First-principles data

Crystal	Case	Method	Remark	Result
clean Al(111) surface	surface Al atom (bonded to 9 Al, and to Si of the adsorbate; 0.2 Å above the adsorbate-free surface's top heavy atom) beside reacted Si2Cl6 (split into Cl5Si2 (on Al) and Cl (on Al)), coverage 0.91 × 10¹⁴ cm⁻²	PBEsol ΔSCF on r²SCAN+rVV10 geometries	its lab check passed, but had no case like this; other products may be lower	Al 2p3/2 binding energy (referenced to the Fermi level, calibrated to one measured line) 72.63 eV; EB(Al 2p3/2) − EB(substrate Al 2p3/2) -0.02 eV
bare, unpassivated (10-10) AlN	surface Al atom (bonded to 3 N, and to Cl of the adsorbate; 0.1 Å below the adsorbate-free surface's top heavy atom) beside intact adsorbed Cl2, coverage 1.08 × 10¹⁴ cm⁻²	PBEsol ΔSCF on r²SCAN+rVV10 geometries	its lab check passed, but had no case like this; its calibration, in a metal, may not carry over; at best metastable, as a reacted form is lower	EB(Al 2p3/2) (adsorbate-free surface E_vac = 0, calibrated to one experimental line) 78.26 eV
clean (0001)-oriented α-Al2O3 surface	surface Al atom (bonded to H and 3 O; 0.6 Å above the adsorbate-free surface's top heavy atom) beside the adsorbed product of the step H2 → H* + H* (H2 dissociates at a bond to H), coverage 0.73 × 10¹⁴ cm⁻²	HSE06 ΔSCF on r²SCAN+rVV10 geometries	its calibration, in a metal, may not carry over; the product may have lower forms	EB(Al 2p3/2) (adsorbate-free surface E_vac = 0, calibrated to one experimental line) 77.99 eV
α-quartz SiO2(10-10) with 7.6 vicinal silanols per nm²	Al atom (bonded to 3 Cl, and to O of the surface) of intact adsorbed AlCl3, coverage 0.76 per nm²	HSE06 ΔSCF on r²SCAN+rVV10 geometries	its lab check passed, but had no case like this; its calibration, in a metal, may not carry over	EB(Al 2p3/2) (adsorbate-free surface E_vac = 0, calibrated to one experimental line) 80.98 eV
(0001)-oriented β-Si3N4 with 6.0 F per nm² and 6.0 NH per nm²	Al atom (bonded to 3 C, and to F of the surface) of intact adsorbed AlMe3, coverage 0.67 × 10¹⁴ cm⁻²	HSE06 ΔSCF on r²SCAN+rVV10 geometries	its lab check passed, but had no case like this; its calibration, in a metal, may not carry over; at best metastable, as a reacted form is lower	EB(Al 2p3/2) (adsorbate-free surface E_vac = 0, calibrated to one experimental line) 77.86 eV
bare, unpassivated (110) RuAl	surface Al atom (bonded to 6 Ru and 4 Al, and to 2 C and Co of the adsorbate; 0.2 Å below the adsorbate-free surface's top heavy atom) beside intact adsorbed dicobalt hexacarbonyl tert-butylacetylene, coverage 1.00 × 10¹⁴ cm⁻²	RPBE ΔSCF on r²SCAN+rVV10 geometries	its lab check passed, but had no case like this; partly dissociated, with a bond stretched by over 18%; its calibration, in a metal, may not carry over; at best metastable, as a reacted form is lower	Al 2p3/2 binding energy (referenced to the Fermi level, calibrated to one measured line) 72.31 eV
Ru(0001) fully covered with fcc-site H	Al atom (bonded to 3 H and N, and to 3 Ru of the surface) of intact adsorbed AlH3(NMe3), coverage 0.99 × 10¹⁴ cm⁻²	RPBE ΔSCF on r²SCAN+rVV10 geometries	its lab check passed, but had no case like this; its calibration, in a metal, may not carry over	Al 2p3/2 binding energy (referenced to the Fermi level, calibrated to one measured line) 73.16 eV